Crystal, Symmetry, Functional, Result
Hf4Co3Ir, #166, r2SCAN, hafnium 5d density of states at the Fermi energy per eV per hafnium atom 0.50; cobalt 3d density of states at the Fermi energy per eV per cobalt atom 0.15; iridium 5d density of states at the Fermi energy per eV per iridium atom 0.099
Zr2Ru3In, #123, r2SCAN, zirconium 4d density of states at the Fermi energy per eV per zirconium atom 0.31; ruthenium 4d density of states at the Fermi energy per eV per ruthenium atom 0.34; indium 5s density of states at the Fermi energy per eV per indium atom 0.027; indium 5p density of states at the Fermi energy per eV per indium atom 0.23
Ti4ZnGaC2, #187, r2SCAN, titanium 3d density of states at the Fermi energy per eV per titanium atom 0.72; zinc 3d density of states at the Fermi energy per eV per zinc atom 0.016; gallium 4s density of states at the Fermi energy per eV per gallium atom 0.025; gallium 4p density of states at the Fermi energy per eV per gallium atom 0.17; carbon 2p density of states at the Fermi energy per eV per carbon atom 0.058
Ca5MgAu6, #71, r2SCAN, calcium 3d density of states at the Fermi energy per eV per calcium atom 0.66; gold 5d density of states at the Fermi energy per eV per gold atom 0.044
Ba2NiRhIn6, #166, r2SCAN, barium 5d density of states at the Fermi energy per eV per barium atom 0.20; nickel 3d density of states at the Fermi energy per eV per nickel atom 0.23; rhodium 4d density of states at the Fermi energy per eV per rhodium atom 0.27; indium 5s density of states at the Fermi energy per eV per indium atom 0.039; indium 5p density of states at the Fermi energy per eV per indium atom 0.18
Cu6InAl6, #71, r2SCAN, copper 3d density of states at the Fermi energy per eV per copper atom 0.10; indium 5s density of states at the Fermi energy per eV per indium atom 0.33; indium 5p density of states at the Fermi energy per eV per indium atom 0.12; aluminum 3p density of states at the Fermi energy per eV per aluminum atom 0.34
V8Ga2P, #12, r2SCAN, vanadium 3d density of states at the Fermi energy per eV per vanadium atom 0.90; gallium 4s density of states at the Fermi energy per eV per gallium atom 0.022; gallium 4p density of states at the Fermi energy per eV per gallium atom 0.11; phosphorus 3p density of states at the Fermi energy per eV per phosphorus atom 0.051
CrPd3Au4, Immm, r2SCAN, chromium 3d density of states at the Fermi energy per eV per chromium atom 1.05; palladium 4d density of states at the Fermi energy per eV per palladium atom 0.35; gold 5d density of states at the Fermi energy per eV per gold atom 0.10
Ni8GaP2, #2, r2SCAN, nickel 3d density of states at the Fermi energy per eV per nickel atom 0.64; gallium 4s density of states at the Fermi energy per eV per gallium atom 0.078; gallium 4p density of states at the Fermi energy per eV per gallium atom 0.26; phosphorus 3p density of states at the Fermi energy per eV per phosphorus atom 0.26
GdYRu2Si4, #6, r2SCAN, gadolinium 5d density of states at the Fermi energy per eV per gadolinium atom 0.54; gadolinium 4f density of states at the Fermi energy per eV per gadolinium atom 0.046; yttrium 4d density of states at the Fermi energy per eV per yttrium atom 0.55; ruthenium 4d density of states at the Fermi energy per eV per ruthenium atom 0.40; silicon 3p density of states at the Fermi energy per eV per silicon atom 0.20
Mg5Zn4Sn, #123, r2SCAN, zinc 3d density of states at the Fermi energy per eV per zinc atom 0.006; tin 5s density of states at the Fermi energy per eV per tin atom 0.098; tin 5p density of states at the Fermi energy per eV per tin atom 0.46
Hf3NiRh2InAl2, Amm2, r2SCAN, hafnium 5d density of states at the Fermi energy per eV per hafnium atom 0.52; nickel 3d density of states at the Fermi energy per eV per nickel atom 0.38; rhodium 4d density of states at the Fermi energy per eV per rhodium atom 0.42; indium 5s density of states at the Fermi energy per eV per indium atom 0.018; indium 5p density of states at the Fermi energy per eV per indium atom 0.37; aluminum 3p density of states at the Fermi energy per eV per aluminum atom 0.35
La2NiSi3, #191, r2SCAN, lanthanum 5d density of states at the Fermi energy per eV per lanthanum atom 0.79; lanthanum 4f density of states at the Fermi energy per eV per lanthanum atom 0.078; nickel 3d density of states at the Fermi energy per eV per nickel atom 0.50; silicon 3p density of states at the Fermi energy per eV per silicon atom 0.26
Sc3NiIn5, #189, r2SCAN, scandium 3d density of states at the Fermi energy per eV per scandium atom 0.66; nickel 3d density of states at the Fermi energy per eV per nickel atom 0.19; indium 5s density of states at the Fermi energy per eV per indium atom 0.020; indium 5p density of states at the Fermi energy per eV per indium atom 0.16
RbAcAu2Sb2, P-3m1, r2SCAN+rVV10, actinium 6d density of states at the Fermi energy per eV per actinium atom 0.41; actinium 5f density of states at the Fermi energy per eV per actinium atom 0.028; gold 5d density of states at the Fermi energy per eV per gold atom 0.035; antimony 5s density of states at the Fermi energy per eV per antimony atom 0.008; antimony 5p density of states at the Fermi energy per eV per antimony atom 0.13
NiPtSi, #62, r2SCAN, nickel 3d density of states at the Fermi energy per eV per nickel atom 0.67; platinum 5d density of states at the Fermi energy per eV per platinum atom 0.34; silicon 3p density of states at the Fermi energy per eV per silicon atom 0.37
MnPt9Al2, #123, r2SCAN, manganese 3d density of states at the Fermi energy per eV per manganese atom 0.32; platinum 5d density of states at the Fermi energy per eV per platinum atom 0.83; aluminum 3p density of states at the Fermi energy per eV per aluminum atom 0.10
CuMgO2, #65, r2SCAN+U, copper 3d density of states at the Fermi energy per eV per copper atom 0.30; oxygen 2p density of states at the Fermi energy per eV per oxygen atom 0.28
Mg4IrPdGe2, #187, r2SCAN, iridium 5d density of states at the Fermi energy per eV per iridium atom 0.24; palladium 4d density of states at the Fermi energy per eV per palladium atom 0.11; germanium 4s density of states at the Fermi energy per eV per germanium atom 0.034; germanium 4p density of states at the Fermi energy per eV per germanium atom 0.27
Ta2TeS3, #44, r2SCAN+rVV10, tantalum 5d density of states at the Fermi energy per eV per tantalum atom 1.29; tellurium 5s density of states at the Fermi energy per eV per tellurium atom 0.014; tellurium 5p density of states at the Fermi energy per eV per tellurium atom 0.38; sulfur 3p density of states at the Fermi energy per eV per sulfur atom 0.18
Ti4GeSiN2, #187, r2SCAN, titanium 3d density of states at the Fermi energy per eV per titanium atom 0.67; germanium 4s density of states at the Fermi energy per eV per germanium atom 0.029; germanium 4p density of states at the Fermi energy per eV per germanium atom 0.17; silicon 3p density of states at the Fermi energy per eV per silicon atom 0.18; nitrogen 2p density of states at the Fermi energy per eV per nitrogen atom 0.059
ZrVGa, #62, r2SCAN, zirconium 4d density of states at the Fermi energy per eV per zirconium atom 0.62; vanadium 3d density of states at the Fermi energy per eV per vanadium atom 0.65; gallium 4s density of states at the Fermi energy per eV per gallium atom 0.006; gallium 4p density of states at the Fermi energy per eV per gallium atom 0.14
Ca4P, #221, r2SCAN+rVV10, calcium 3d density of states at the Fermi energy per eV per calcium atom 0.41; phosphorus 3p density of states at the Fermi energy per eV per phosphorus atom 0.13
CaPt7Sb2P2, #139, r2SCAN, calcium 3d density of states at the Fermi energy per eV per calcium atom 0.34; platinum 5d density of states at the Fermi energy per eV per platinum atom 0.26; antimony 5s density of states at the Fermi energy per eV per antimony atom 0.078; antimony 5p density of states at the Fermi energy per eV per antimony atom 0.46; phosphorus 3p density of states at the Fermi energy per eV per phosphorus atom 0.46
Mg5AgGa6, Immm, r2SCAN, silver 4d density of states at the Fermi energy per eV per silver atom 0.065; gallium 4s density of states at the Fermi energy per eV per gallium atom 0.091; gallium 4p density of states at the Fermi energy per eV per gallium atom 0.40
MgNiAl2, #62, r2SCAN, nickel 3d density of states at the Fermi energy per eV per nickel atom 0.22; aluminum 3p density of states at the Fermi energy per eV per aluminum atom 0.22
Sr3In6Sn5, #59, r2SCAN, strontium 4d density of states at the Fermi energy per eV per strontium atom 0.27; indium 5s density of states at the Fermi energy per eV per indium atom 0.12; indium 5p density of states at the Fermi energy per eV per indium atom 0.23; tin 5s density of states at the Fermi energy per eV per tin atom 0.066; tin 5p density of states at the Fermi energy per eV per tin atom 0.27
Mg3Pd4Bi, R-3m, r2SCAN, palladium 4d density of states at the Fermi energy per eV per palladium atom 0.16; bismuth 6s density of states at the Fermi energy per eV per bismuth atom 0.068; bismuth 6p density of states at the Fermi energy per eV per bismuth atom 0.40
Fe3Co5, #123, r2SCAN, iron 3d density of states at the Fermi energy per eV per iron atom 0.58; cobalt 3d density of states at the Fermi energy per eV per cobalt atom 0.70
La5Rh2Sb, #140, r2SCAN, lanthanum 5d density of states at the Fermi energy per eV per lanthanum atom 0.78; lanthanum 4f density of states at the Fermi energy per eV per lanthanum atom 0.076; rhodium 4d density of states at the Fermi energy per eV per rhodium atom 0.22; antimony 5s density of states at the Fermi energy per eV per antimony atom 0.026; antimony 5p density of states at the Fermi energy per eV per antimony atom 0.13
Ca2MgRh2Sn3, #8, r2SCAN, calcium 3d density of states at the Fermi energy per eV per calcium atom 0.29; rhodium 4d density of states at the Fermi energy per eV per rhodium atom 0.43; tin 5s density of states at the Fermi energy per eV per tin atom 0.046; tin 5p density of states at the Fermi energy per eV per tin atom 0.40
SrFe6Ge6, #191, r2SCAN, strontium 4d density of states at the Fermi energy per eV per strontium atom 0.18; iron 3d density of states at the Fermi energy per eV per iron atom 0.37; germanium 4s density of states at the Fermi energy per eV per germanium atom 0.022; germanium 4p density of states at the Fermi energy per eV per germanium atom 0.11